r2SCAN+rVV10 predicts that orthorhombic SnHf2O6 in Pca2_1 has an average volume per atom of 12.0 Å^3/atom.

r2SCAN+U+rVV10 gives triclinic Fe2Bi2O5 in P-1 an average volume per atom of 13.6 Å^3/atom.

r2SCAN meta-GGA gives ZrMn4Si2 in P42/mnm an average volume per atom of 14.2 Å^3/atom.

r2SCAN meta-GGA predicts that hexagonal ReAuN2 in P6_3/mmc has an average volume per atom of 11.7 Å^3/atom.

r2SCAN meta-GGA predicts that Be2B2O5 in C2 has an average volume per atom of 7.1 Å^3/atom.

r2SCAN+rVV10 predicts that monoclinic ordered Hg0.4Zn0.6O in Pc has an average volume per atom of 13.4 Å^3/atom.

r2SCAN+U gives monoclinic Sc2FeYO6 in P2_1 an average volume per atom of 11.3 Å^3/atom.

r2SCAN meta-GGA predicts that monoclinic GaCaSb2 in C2/m has an average volume per atom of 28.5 Å^3/atom.

r2SCAN meta-GGA gives orthorhombic Ni9Fe11Si12 in Amm2 an average volume per atom of 11.2 Å^3/atom.

r2SCAN+rVV10 gives ScNbOSe3 in P-1 an average volume per atom of 20.5 Å^3/atom.

r2SCAN+rVV10 gives orthorhombic BeAu5VSb3 in Pmm2 an average volume per atom of 19.5 Å^3/atom.

r2SCAN meta-GGA gives orthorhombic Fe2BaGeSe6 in I222 an average volume per atom of 29.4 Å^3/atom.

r2SCAN meta-GGA gives trigonal Co2Mn3Ge5 in P3m1 an average volume per atom of 16.3 Å^3/atom.

r2SCAN+rVV10 gives orthorhombic Ir2B in Pmmn (spin-paired calculation) an average volume per atom of 11.8 Å^3/atom.

r2SCAN meta-GGA gives monoclinic TaAg2SbO6 in C2/m an average volume per atom of 14.2 Å^3/atom.

r2SCAN meta-GGA predicts that monoclinic CoTa3B4 in P2_1/m has an average volume per atom of 10.3 Å^3/atom.